Q: What does TASK give for a single oxygen vacancy near the interface between (100)-oriented orthorhombic Hf0.5Zr0.5O2 and the amorphous SiO2 beneath it (4.6 Å from interface 2 in a-SiO2, coordinated by 2 Si) (remark: one site in one model; not converged with the cell's size; the same calculation in HSE06 missed its lab check)?
A: The transition level above valence band of orthorhombic Hf0.5Zr0.5O2 (+2/0) is 1.49 eV.